Computed values

Formula; Space group; System; Method; Remark; Isotropic ¹⁷⁷Hf hyperfine coupling a [MHz]; Axial ¹⁷⁷Hf hyperfine coupling b (A∥ = a + 2b) [MHz]
o-HfO₂; Pca2₁; hydrogen–tantalum complex (Hᵢ–Ta_Hf), charge -1, spin 1/2, about C1 symmetry, nucleus: Hf with 7 O at 2.04 to 2.25 Å, 3.4 Å from the atom with the most spin; PBEsol on HSE06 geometries; "hardly checked against measurements for such a metal; the electron may be partly the host's own; the isotropic part lacks core polarization"; 21.0; -0.56